Q: What does ωB97M(2)//PBE0-D3(BJ) give for the gas-phase reaction Sc(MeCp)3 + H2O → Sc(MeCp)2(OH) + MeCpH (remark: not checked against measurements; the reactants first form a complex; the barrier from the reactants' complex may be much higher)?
A: The Δ‡H (one step, 298 K, from separated reactants) is -15.2 kJ/mol.

Q: What does ωB97M(2)//PBE0-D3(BJ) give for the gas-phase reaction TeHPh → Te + C6H6 (remark: not checked against measurements; the products need a change of spin)?
A: The one-step activation enthalpy at 298 K is 134.1 kJ/mol.

Task: estimate the ωB97M(2)//PBE0-D3(BJ) result for the gas-phase reaction WO(NMe2)4 → W(O)H(NMe2)3 + MeN=CH2 (remark: not checked against measurements).
Answer: one-step activation enthalpy at 298 K 152.6 kJ/mol

Q: What does r2SCAN-D4//PBE0-D3(BJ) give for the gas-phase reaction Pt(iPr-amd)2 + H2O → Pt(OH)(iPr-amd) + HiPr-amd (iPr-amd: N,N'-diisopropylacetamidinato) (remark: not checked against measurements; the saddle lies below the separated products; the barrier from the reactants' complex may be much higher)?
A: The Δ‡H (one step, 298 K, from separated reactants) is 55.2 kJ/mol.